DFT results

[DFT-HSE06] FeTa2B2 in No. 127, gallium-on-boron substitution, sublattice concentration 1/12: DOS near E_F (about ±0.4 eV) = 0.221 states/eV per atom, spin polarisation in the vicinity of the Fermi level = -6.67 %, total magnetization of the cell = 13.8 μ_B, max. atomic spin moment m_s = 2.841 μ_B
[r²SCAN+SOC] GaVHf in No. 74, titanium-on-vanadium substitution, sublattice concentration 1/12 (remark: doubtful: it includes the strain energy of another functional's geometry): ΔE_sub = 0.02 eV
[r²SCAN+SOC] AuPd4Sc5 in No. 123, neutral palladium vacancy defect (site 1 of 2), vs. pure elements, 40 atoms/cell (remark: doubtful: it includes the strain energy of another functional's geometry): energy of formation = 2.20 eV
[MS1] Pt3SnSSe7 in No. 156, neutral platinum vacancy defect (site 1 of 3), 36-atom supercell: DOS near E_F (about ±0.4 eV) = 0.173 states/eV per atom